Computed values

Compound; Method; Remark; Result
a single Cu adatom at a B step (with a triangular microfacet), with Ti in every second site of its edge, of Cu(111); transition-state theory on PBEsol; "the same calculation in r2SCAN+rVV10 missed its lab check on barriers; the added element's arrangement is assumed; the prefactor is assumed, and may be tenfold off; only a scale, as the barrier is under 3 kT"; "exchange rate per path for step descent at 25 °C 4.6e+11 s⁻¹; exchange rate per path for step descent at 100 °C 6.2e+11 s⁻¹; exchange rate per path for step descent at 250 °C 8.8e+11 s⁻¹; exchange rate per path for step descent at 400 °C 1.1e+12 s⁻¹"
single Rh adatom at an A-type step on Rh(111) with Sn in every other edge site; transition-state theory on PBEsol; "the same calculation in r2SCAN+rVV10 missed its lab check on barriers; the added element's arrangement is assumed; the prefactor is assumed, and may be tenfold off"; "exchange rate per path for step descent at 25 °C 2.9e+09 s⁻¹; exchange rate per path for step descent at 100 °C 1e+10 s⁻¹; exchange rate per path for step descent at 250 °C 4.6e+10 s⁻¹"